wurtzite BeO in P63mc, boron-on-beryllium substitution (BBe), charge -3, atom: Be with 3 O at 1.62 to 1.70 Å, 1 B at 1.77 Å and 2 Be at 2.12 to 2.28 Å, 1.8 Å from the defect | DFT (r2SCAN) | ground-state q_Bader(Be): 1.66 e | Bader charge difference Δq of Be (defective minus pristine crystal): -0.06 e
h-BN in P63/mmc, vacancy on the nitrogen sublattice neighboring a beryllium-on-boron substitution (VN–BeB), at the measured lattice, charge -2, atom: Be with 2 N at 1.60 Å and 2 B at 2.10 Å, part of the defect | DFT (r2SCAN) | ground-state q_Bader(Be): 1.62 e